Computed values

the gas-phase ion-pair formation e⁻ + SiMe2(OSiMe3)2 → SiMe2(OSiMe3)⁺ + OSiMe3⁻ + e⁻ (parent molecule: octamethyltrisiloxane) was studied in PBE0-D3(BJ)//ωB97X-D3(BJ) (remark: not checked against measurements), where its thermochemical threshold E<sub>th</sub>(0 K) equals 8.85 eV.
Within B2GP-PLYP-D3(BJ)//ωB97X-D3(BJ), the gas-phase dissociative ionization e⁻ + WO2Et2 → WO2Et⁺ + C2H5 + 2 e⁻ (remark: not checked against measurements) is found to have a thermochemical threshold E<sub>th</sub>(0 K) of 11.33 eV.
Within r2SCAN-D4//ωB97X-D3(BJ), the gas-phase ion-pair formation e⁻ + GaMeCl2 → GaMeCl⁺ + Cl⁻ + e⁻ (remark: not checked against measurements) is found to have a thermochemical threshold E<sub>th</sub>(0 K) of 7.86 eV.
Within PBE0-D3(BJ)//ωB97X-D3(BJ), the gas-phase dissociative electron attachment e⁻ + GeCl2(PH3) → GeCl(PH3)⁻ (as loosely held pieces) + Cl (remark: not checked against measurements; a ground state's spin is unsure) is found to have a thermochemical threshold E<sub>th</sub>(0 K) of 3.02 eV.